Computed values

bare MgO(100), Cl atom (bonded to Al, and to Mg of the surface) of intact adsorbed AlMe2Cl, coverage 0.71 per nm² by HSE06 ΔSCF on r²SCAN+rVV10 geometries (remark: its lab check passed, but had no case like this) => Cl 2p3/2 core-level binding energy (CLBE, from the surface's pre-adsorption vacuum level, aligned to one measured peak) 203.27 eV
NH<sub>2</sub>/NH-terminated amorphous Si<sub>3</sub>N<sub>4</sub> (4.3 NH<sub>2</sub>/nm², 4.3 NH/nm²), reaction N-H* + RuCpEt(CO)2 → N-RuEt(CO)2* + CpH (RuCpEt(CO)2 = dicarbonyl(cyclopentadienyl)(ethyl)ruthenium), 1.16 nm² of surface per supercell by HSE06-D3(BJ)//r²SCAN+rVV10 (remark: r2SCAN+rVV10 missed its lab check on barriers; a higher saddle may lie on the way; its edge-sharing tetrahedra may be unusually reactive; one patch of a glass that a learned potential made; the slab has a lower form) => transition-state energy relative to the adsorbed state 1.71 eV, energy of the transition state with respect to the separated reactants 0.81 eV
aqueous Si-Si bond oxidation reaction Si(SiH<sub>3</sub>)<sub>3</sub>-SiH<sub>3</sub> + H<sub>2</sub>O<sub>2</sub> (cluster model of silicon), 1 M etchant, +3 explicit H2O, multi-step oxidation by PBE0-D3(BJ)/SMD//B3LYP-D4 (remark: this method missed its lab check) => largest free energy barrier at 25 °C measured from the reactants or any preceding minimum 115.2 kJ/mol, log10 of the Eyring rate constant per bond (s⁻¹) at 25 °C and 1 M etchant -7.4
aqueous cleavage of the Si-O bond of Si(OH)2-O in the ring Si(OH)2O(Si(OH)2O)3 (a cluster model of SiO2) by OH⁻, 3 additional explicit water molecules, 1 M etchant, associative mechanism by B3LYP-D4/C-PCM (remark: this method missed its lab check) => ΔG(lower → upper point) at T = 25 °C using the barrier-determining pair from ωB97M-V 67.5 kJ/mol